DFT results

HSE06-D3(BJ)//r2SCAN+rVV10 run on hydrogen-passivated Si(100)-2×1 surface with one hydrogen atom on each dimer atom, etch step (*O)2(*SiH)SiF + HF(g) → (*O)(*SiH)SiF2 + *OH (HF breaking the Si-O back bond; O inserted in two of its back bonds), 1.18 nm² cell (remark: its k-points omit Γ, so the gap may be too wide) finished: computed gap between the highest occupied and lowest unoccupied levels of the thin slab before reaction, including surface states = 2.24 eV, pre-reaction highest occupied energy level of the slab with respect to vacuum = -5.83 eV, lowest unoccupied level of the slab relative to the vacuum level before reaction = -3.59 eV, computed electronic gap of the thin slab model with surface-bound products, counting surface states = 2.28 eV
PBEsol ΔSCF on r2SCAN+rVV10 geometries run on CoSi2(111) without adsorbates, its outer trilayer consisting of one Co plane between two Si planes, C atom (bonded to 2 O, and to Co of the surface) of intact adsorbed CO2, coverage 0.91 per nm² (remark: not checked against measurements) finished: C 1s binding energy shift relative to C bonded to 2 O in gas-phase CO2, with the work function of the adsorbate-free surface added = -5.51 eV
transition-state theory on r2SCAN+rVV10 run on methylated amorphous SiO2 with 2.8 Si-CH3/nm² and 1.4 OH/nm² (model of SiOCH), reaction GeH4 → GeH3* + H* (with the H going to the surface's O, opening one of the surface's Si-O bonds), 1.45 nm² cell, gas at 10 Pa (remark: this method missed its lab check on sticking probabilities; a lower path may exist; one patch of a glass that a learned potential made; the slab may have a lower form; with estimated vibrations) finished: log10(A / s⁻¹) for the reaction from the adsorbed state at 250 °C = 11.4, decadic logarithm of the rate coefficient in s⁻¹ for reaction out of the adsorbed state at 250 °C = -16.0
HSE06 ΔSCF on r2SCAN geometries run on amorphous In-Ga-Zn oxide (In:Ga:Zn = 1:2:1), Ga atom (with a share of the trapped electrons; neighbours O at 1.84, 1.86 and 1.99 Å; nearest metal Ga at 2.47 Å; 1.64 Å from the defect) at an O vacancy (charge 0; the missing O was bonded to 3 Ga; nearest metals Ga at 1.6 Å, Ga at 1.6 Å, Ga at 2.4 Å, Ga at 3.2 Å and Zn at 3.4 Å) (remark: not checked against measurements; a learned potential made the glass) finished: Ga 2p XPS binding energy shift vs. the mean over Ga atoms in the defect-free film = -0.57 eV
binary-encounter-Bethe (BEB) theory on Hartree-Fock orbitals with an ωB97M-V threshold run on gaseous Hf(NEtMe)4, name: tetrakis(ethylmethylamido)hafnium (TEMAH) (remark: not checked against measurements; Hartree-Fock's electronic state may differ from DFT's) finished: σ_ion (total, electron impact, 50 eV) = 43.0 Å², σ_ion (total, electron impact, 70 eV) = 45.8 Å², σ_ion (total, electron impact, 100 eV) = 44.8 Å², σ_ion (total, electron impact, 200 eV) = 35.7 Å², σ_ion (total, electron impact, 500 eV) = 21.0 Å², σ_ion (total, electron impact, 1000 eV) = 12.7 Å²
ωB97M-V without VV10//ωB97X-D3(BJ) run on gaseous Ge(O)Me2, name: dimethyloxogermanium finished: dipole moment μ = 5.17 D
r²SCAN run on NiAl (Pm-3m), self-supporting film (orientation (110), thickness 1.21 nm), 6 atomic layers, with 8.6 F atoms/nm² adsorbed in an ordered layer on the top face (remark: this method missed its lab check on elements' work functions) finished: average work function of the top and bottom surfaces = 5.00 eV
r²SCAN run on dangling bond on a twofold-coordinated N atom (two Si neighbors) close to the SiO2/Si3N4 interface, 6.6 Å into the amorphous Si3N4 from interface 2 (remark: one site in one model; shallow levels aren't counted) finished: lowest-formation-energy charge state with the Fermi level at the valence band edge of amorphous Si3N4 = 1 e, stable charge state at the CBM of amorphous Si3N4 = -1 e
LAK + Boltzmann transport with a constant mean free path run on ε-TaN (P-62m), r2SCAN structure (remark: the same calculation in r2SCAN missed its lab check; the mean Hall coefficient's sign depends on the scattering that is assumed) finished: ordinary Hall coefficient for B ∥ a and ωcτ ≪ 1 at 295 K (RH < 0 for electrons) = -0.122 ×10⁻¹⁰ m³/C, normal Hall coefficient at 295 K in a weak magnetic field parallel to c (negative for n-type conduction) = -3.89 ×10⁻¹⁰ m³/C, 295 K ordinary Hall coeff. (low field, avg. over directions, − for electrons, + for holes) = -1.38 ×10⁻¹⁰ m³/C
r2SCAN+rVV10 run on yttrium-doped Hf0.5Zr0.5O2 in the polar Pca2_1 phase, Y on 6.25% of cation sites with compensating V_O on 1.56% of O sites, (111) film at -2% biaxial strain, one quasi-random Hf15Zr15Y2O63 cell (remark: not checked against measurements) finished: unit-cell edge length a = 5.210 Å, cell length b = 5.024 Å, lattice constant c = 5.070 Å
HSE06 on r2SCAN+rVV10 geometries run on Sr2TiO4 (Ruddlesden-Popper), (001) film at +0.5% biaxial strain, space group I4/mmm (remark: not checked against measurements) finished: computed VBM–CBM gap = 3.5 eV
PW6B95-D3(BJ)//ωB97X-D3(BJ) run on gas-phase ligand metathesis Ir(acac)(CO)2 + SiH2I2 → IrI(CO)2 + SiH2IOC(CH3)(CHC(CH3)(O)), acac: acetylacetonate (remark: not checked against measurements) finished: TS enthalpy at 298 K relative to separated reactants (singlet pathway, step 1 of 2) = 67.2 kJ mol⁻¹
r2SCAN-D4//ωB97X-D3(BJ) run on gaseous Sc(OH)3, name: trihydroxoscandium (remark: not checked against measurements) finished: IE_v = 9.85 eV, adiabatic ionization energy (AIE) = 9.66 eV, adiabatic EA = 0.35 eV, VDE (anion) = 0.58 eV
rev-vdW-DF2 run on CH3CH* → CH3C* + H* on Rh(211) finished: length of the breaking C-H bond in the transition state = 1.40 Å, magnitude of the imaginary vibrational wavenumber at the saddle point, slab kept rigid = 393 1/cm, transition-state net Bader charge of the adsorbate = -0.21 e, ZPVE correction to the forward barrier height = -0.11 eV
LAK + Landauer transport run on W at the Σ5 (001) twist grain boundary in bcc Mo, substituting for Mo, 1.01 solute atoms per nm² (remark: the same calculation in r2SCAN missed its lab check on pure metals' clean boundaries; the solute hardly binds there; the solute's site lies off the boundary plane; may not be converged) finished: solute-induced increase in specific grain boundary resistance = 0.010 fΩ m², AR = 1.20 fΩ m², electron reflection coefficient R (mean) = 58.8 %, Landauer conductance per unit area = 0.4922 ×10¹⁵ S/m²
LAK on r2SCAN geometries run on amorphous InGaZnO_x (In/Ga/Zn molar ratio 5/1/3), Zn atom (with a share of the trapped electrons; neighbours O at 1.95, 1.98 and 2.11 Å; nearest metal Ga at 2.38 Å; 1.71 Å from the defect) at an O vacancy (charge 0; the missing O was bonded to 2 In, 1 Ga and 1 Zn; nearest metals Ga at 1.7 Å, Zn at 1.7 Å, In at 2.5 Å, In at 3.0 Å and Ga at 3.5 Å) (remark: such values missed their lab check; a learned potential made the glass) finished: nuclear quadrupole coupling constant C_Q of ⁶⁷Zn = 20.4 MHz, electric-field-gradient (EFG) asymmetry η = 0.43
transition-state theory with Eckart tunneling on ωB97M-V//ωB97X-D3(BJ) run on the gas-phase reaction MoO2Br2 + Si(OH)(CH3)(OSiH3)2 → MoO2(OSi(CH3)(OSiH3)2)Br + HBr, second reactant: a molecular model of a silanol beside a methyl; surface modeled: a low-k organosilicate (remark: not checked against measurements) finished: decadic logarithm of the fraction of reactive collisions in the infinite-pressure limit at 100 °C = -11.4, decadic logarithm of the fraction of reactive collisions in the infinite-pressure limit at 200 °C = -10.7, decadic logarithm of the fraction of reactive collisions in the infinite-pressure limit at 300 °C = -10.2, decadic logarithm of the fraction of reactive collisions in the infinite-pressure limit at 400 °C = -9.8
ωB97M-V/SMD//B3LYP-D4 run on first transition state in the aqueous cleavage of the Ge-O bond of Ge(OH)3-OGe(OH)3 (a cluster model of GeO2) by two HF, 3 further explicit waters, etchant at 1 mol/L, its parts already together, associative path; at this point: Ge-F forms and 2 H transfers finished: Wiberg bond order between the central Ge and the leaving O = 0.68, net atomic charge of the germanium centre from intrinsic atomic orbitals = 1.76 e, charge of the departing O atom in the intrinsic atomic orbital basis = -0.92 e, Wiberg bond order (WBO) of the forming germanium–fluorine bond = 0.18
DD-PBE0 on HSE06 geometries run on wurtzite AlN, vacancy-H pair (V_{Al}–H_{i}), charge -1, spin 1/2, about Cs symmetry, nucleus: Al with 4 N at 1.87 to 1.93 Å, 1.87 Å from the atom with the most spin, mean of 2 alike finished: ²⁷Al CQ = 6.37 MHz, net spin within the atom's Voronoi cell = -0.003 electrons
harmonic transition-state theory on rev-vdW-DF2 run on dissociation of adsorbed CH3CHCH2 into adsorbed CH2CHCH2 and H on Co/Si-terminated CoSi(100) at a preadsorbed Si coverage of 15.4 nm⁻², 1.17 nm² cell (remark: this method missed its lab check on clean surfaces' barriers; the surface itself rearranges; the barrier may be too high, as the path starts above the reactants' lowest state; the layer rearranges into a higher form than its reference, and a lower one may exist) finished: decadic logarithm of the forward rate coefficient in s⁻¹ at 200 °C = -3.7, decadic logarithm of the forward rate coefficient in s⁻¹ at 300 °C = -0.6, decadic logarithm of the forward rate coefficient in s⁻¹ at 400 °C = 1.6
RPBE run on single Cu adatom on W(110) with Zn in a quarter of its top layer (remark: the same calculation in r2SCAN+rVV10 missed its lab check on metal adatoms; the added element's arrangement is assumed) finished: Eb of the adatom relative to the free atom (negative = bound) = -3.043 eV
spin-polarized r2SCAN+rVV10 on geometries relaxed without spin run on a shorted capacitor of tetragonal (P4mm) PbTiO3 (001) between SrO-ended SrIrO3(001) electrodes, 17 cation planes thick, ending in TiO2, cubic perovskite SrIrO3 strained to fit the film, abrupt single-domain model (remark: the same calculation in HSE06 missed its lab check; carriers spilled into the film in r2SCAN+rVV10, so barriers and fields reflect a pinned band edge, not the interface) finished: n-type SBH (polarization away from the interface) = 1.44 eV, electron Schottky barrier height with polarization pointing toward the interface = -0.10 eV, p-type SBH (polarization away from the interface) = 0.51 eV, depth of the valence-band maximum below the electrode Fermi level (P toward the interface) = 2.05 eV
ωB97M-V/SMD//B3LYP-D4 run on third transition state in the aqueous cleavage of the Si-N bond of Si(NH2)2-NH in the ring Si(NH2)2NH(SiH2NH)2 (a cluster model of silicon nitride) by HF2⁻, 3 further explicit waters, etchant at 1 mol/L, associative path; at this point: H transfer finished: Wiberg bond order between the central Si and the leaving N = 0.42, net atomic charge of the silicon centre from intrinsic atomic orbitals = 1.77 e, charge of the departing N atom in the intrinsic atomic orbital basis = -0.98 e
ωB97M-V//ωB97X-D3(BJ) run on gaseous SiMe2Br, name: bromodimethylsilicon finished: Si 3p character of the vertically ionized orbital = 53 %, Si 3s character of the vertically ionized orbital = 14 %, Br 4p character of the vertically ionized orbital = 13 %, C 2p character of the vertically ionized orbital = 7 %, H 1s character of the vertically ionized orbital = 7 %, RMS radius of the orbital vacated by vertical ionization = 1.8 Å
HSE06 on r2SCAN geometries run on amorphous InGaZnO_x (In/Ga/Zn molar ratio 3/1/1), O atom (bonded to 3 In and 1 Ga; 3.04 Å from the defect) at interstitial H (charge +1; as a hydroxyl; nearest metals In at 2.6 Å, In at 2.6 Å, In at 2.8 Å, In at 2.9 Å and In at 3.1 Å) (remark: such values missed their lab check; a learned potential made the glass) finished: electric quadrupole coupling constant C_Q of the O-17 nucleus = 2.90 MHz
RPBE on rescaled rev-vdW-DF2 geometries run on Al in place of one Sc atom 0.2 Å below the Al/Sc-terminated Al3Sc(111) surface (remark: the same calculation in rev-vdW-DF2 missed its lab check on pure metals) finished: ΔE_sub (Al from Al(s), Sc to Sc(s)) = 1.69 eV, energy of segregation from the corresponding site 4.9 Å deep to this site (negative if favorable) = -0.77 eV
r²SCAN run on O_i near the interfaces of HfO2 with a SiO2 interlayer on Si(001), 0.6 Å into the Si from interface 1, the upper (001) face of Si against SiO2, bonded to 2 Si at charge 0, bonded to 2 Si at charge -2 (remark: one site in one model; a metastable level in HSE06; the same calculation in HSE06 missed its lab check) finished: energy of the -1/-2 charge transition level above the valence-band maximum of silicon = 0.59 eV
r2SCAN+rVV10 + harmonic transition-state theory on rescaled rev-vdW-DF2 geometries and vibrations run on N migration toward the Al-terminated (100) face of RuAl from below, 1.4 N atoms/nm², from its most stable site up to 2.15 Å deep to that on the surface (remark: not checked against measurements) finished: common logarithm of the first-order rate constant (s⁻¹) at 200 °C = 0.7, common logarithm of the first-order rate constant (s⁻¹) at 300 °C = 2.9, common logarithm of the first-order rate constant (s⁻¹) at 400 °C = 4.4
HSE run on zincblende Ge0.5Si0.5, Nb atom occupying a Si lattice site (Nb_{Si}) (remark: less sure for a partly filled d or f shell; a charge may not be stable) finished: (0/+) CTL above the VBM = 0.05 eV, (0/+) CTL below the CBM = 1.05 eV
rev-vdW-DF2//r2SCAN+rVV10 run on InMe3 adsorbed on fluorinated wurtzite ZnO(10-10), with 11.9 F per nm², coverage 0.75 per nm², reacted: split into InC2H6 (on F and O) and CH3 (on Zn), 1 In-C bond opened (remark: not checked against measurements; the surface is metastable, as it has a lower form; other products may be lower) finished: ΔE_ads, reactive, from the gas phase (exothermic < 0) = -1.59 eV
HSE run on H interstitial in amorphous InGaZnO4 (remark: a learned potential made the glass; not checked against measurements; in r2SCAN it would probably ionise first at some sites) finished: spread (1σ) over sites in the smallest single-hop diffusion barrier of H among the cations, charge state -1 = 0.34 eV
dielectric-dependent range-separated hybrid r2SCAN run on substitutional Nb on the Mo site next to S vacancy in freestanding 2H-MoS2 monolayer finished: favored charge state with the Fermi energy at the gap centre = -1 e, stable charge state, max. = 1 e, minimum stable charge state = -1 e